Ti₈C₄O₃ [C2/m, No. 12], face: (2 0 -1); r²SCAN; γ_(201̄) for the most stable termination 1.28 J/m^2; work function of the most stable (201̄) termination 2.47 eV
Sc₅Te₈ [C2/m, No. 12], face: (2 0 -1); r²SCAN+rVV10; γ_(201̄) for the most stable termination 0.41 J/m^2